TPSS predicts that Si substituting for Ga (next to 4 N) in monoclinic Ga3AlN3As (space group Cm, monoclinic) (16.7% Si substitution) has a density of states within about 0.4 eV of the Fermi level of 0.083 states/eV per atom.

r²SCAN predicts that orthorhombic Cd3SnS2TeSe (space group Pmm2, orthorhombic) has a density of states within about 0.4 eV of the Fermi level of 0.121 states/eV per atom and an energy of mixing from Cd3SnS2Se2 and Cd3SnS2Te2 in the Pmm2 structure of 8.787 meV/atom.